DFT results

GGA-PBEsol gives the (001) surface plane of cubic PtSiSr (space group P2₁3) (6.5 Å slab) an E_surf of 1.2 J/m2. vdW-DF-cx predicts that the (010) surface plane of monoclinic ordered Hf₀.₅Zr₀.₅N (space group C2/m) (7.9 Å slab) (remark: doubtful: it includes the strain energy of another functional's geometry) has an E_surf of 3.0 J/m2. GGA-PBEsol predicts that the (110) surface plane of bcc W (4.5 Å slab) has an E_surf of 3.5 J/m2. When W (Im-3m) is measured, the mean surface energy is 2.9 J/m² (crystal-vapor). PET-MAD-S 1.6 (machine-learned potential) predicts that the (110) surface plane of zinc-blende CdSe (space group F4̄3m) (6.6 Å slab) has an E_surf of 0.4 J/m2. PBE+D3(BJ) predicts that the (111) surface plane of bcc In (9.9 Å slab) (remark: doubtful: it includes the strain energy of another functional's geometry) has an E_surf of 0.5 J/m2. When In (I4/mmm) is measured, the mean surface energy is 0.674 J/m² (high temperature, near melting point). LDA predicts that the (101̄0) surface plane of hexagonal N₆NbTa₅ (space group P6̄2m) (4.5 Å slab) (remark: doubtful: it includes the strain energy of another functional's geometry) has an E_surf of 4.0 J/m2. LDA gives the (101̄0) surface plane of trigonal AgCu₂Ni (space group P3̄m1) (6.9 Å slab) (remark: doubtful: it includes the strain energy of another functional's geometry) an E_surf of 1.7 J/m2. PET-MAD-S 1.6 (machine-learned potential) gives the (110) surface plane of orthorhombic GeSiTi (space group F222) (6.4 Å slab) an E_surf of 1.6 J/m2. PET-OMat-S (machine-learned potential) gives the (111) surface plane of CaF2-type Al₂Pt (13.6 Å slab) an E_surf of 1.1 J/m2. non-SCC DFTB (tight binding) predicts that the (100) surface plane of alpha-cristobalite O₂Si (space group P4₃2₁2) (12.6 Å slab) has an E_surf of 1.1 J/m2. When O2Si (phase not stated) is measured, the mean surface energy is 0.3 J/m². GGA-PBE predicts that the (010) surface plane of monoclinic Ba₂BiO₆Ta (12.2 Å slab) has an E_surf of 0.6 J/m2. r²SCAN gives the (112̄0) surface plane of rhombohedral CoGe₂NiSi₂ (space group R3m) (5.8 Å slab) (remark: doubtful: it includes the strain energy of another functional's geometry) an E_surf of 1.4 J/m2. GGA-PBE gives the (001) surface plane of orthorhombic AsCd (space group Pbca) (4.1 Å slab) an E_surf of 0.3 J/m2. GGA-PBEsol predicts that the (001) surface plane of orthorhombic InN₃Sc₂ (space group Immm) (4.8 Å slab) has an E_surf of 3.1 J/m2. MACE-MPA-0 (machine-learned potential) predicts that the (110) surface plane of cubic AlCoNi (space group F4̄3m) (7.8 Å slab) has an E_surf of 1.4 J/m2. GGA-PBEsol gives the (101̄0) surface plane of trigonal SeSn₃Te₂ (space group P3̄m1) (15.1 Å slab) an E_surf of 0.4 J/m2. r²SCAN gives the (010) surface plane of tetragonal In₂Pd (space group I4/mmm) (5.5 Å slab) an E_surf of 0.7 J/m2. optB88-vdW gives the (100) surface of MnP-type ZrTe (space group Pnma) (3.7 Å film) (remark: doubtful: it includes the strain energy of another functional's geometry) an E_surf of 1.3 J/m2. GGA-PBEsol gives the (100) surface plane of orthorhombic SiTi (space group Cmmm) (10.9 Å slab) an E_surf of 1.7 J/m2. GGA-PBE predicts that the (100) surface of FeAlF5 (space group Immm) (5.4 Å film) (remark: doubtful: it includes the strain energy of another functional's geometry) has an E_surf of 0.8 J/m2. r²SCAN gives the (100) surface plane of tetragonal LaO₈Si₂Ta (space group I4̄m2) (3.4 Å slab) an E_surf of 0.9 J/m2. GGA-PBEsol predicts that the (010) surface of CaCdS2O8 (space group Amm2) (10.4 Å film) has an E_surf of 0.2 J/m2. MACE-MPA-0 (machine-learned potential) gives the (112̄0) surface plane of hexagonal SSe₂Y₂ (space group P6̄m2) (8.8 Å slab) an E_surf of 0.6 J/m2. rSCAN predicts that the (10-10) surface of wurtzite GaP (space group P63mc) (10.0 Å film) has an E_surf of 0.8 J/m2. In the lab, GaP (F-43m) shows a surface energy of 0.94 J/m² ((110) face, fracture energy, fracture experiments). GGA-PBEsol gives the (001) surface of NiSi (space group Pmmn) (9.4 Å film) an E_surf of 2.2 J/m2. GGA-PBEsol predicts that the (0001) surface plane of hexagonal CrSn₂ (space group P6₄22) (9.9 Å slab) has an E_surf of 0.6 J/m2. PET-OMat-S (machine-learned potential) gives the (110) surface plane of monoclinic AlB₄Ir₄Zn (space group C2/m) (5.7 Å slab) an E_surf of 1.8 J/m2. GGA-PBE gives the (110) surface plane of tetragonal COZr₂ (space group P4/mmm) (6.9 Å slab) (remark: doubtful: it includes the strain energy of another functional's geometry) an E_surf of 1.2 J/m2. GGA-PBEsol predicts that the (010) surface of Hf2CN (space group Pmmn) (4.6 Å film) (remark: doubtful: it includes the strain energy of another functional's geometry) has an E_surf of 2.0 J/m2. LAK gives the (110) surface plane of zinc-blende CdTe (4.7 Å slab) (remark: doubtful: it includes the strain energy of another functional's geometry) an E_surf of 0.2 J/m2. r²SCAN gives the (11-20) surface of CoNiAs2 (space group P-3m1) (5.4 Å film) an E_surf of 1.3 J/m2. MACE-MPA-0 (machine-learned potential) gives the (0001) surface plane of hexagonal IrMn₃ (space group P6₃/mmc) (8.0 Å slab) an E_surf of 2.3 J/m2.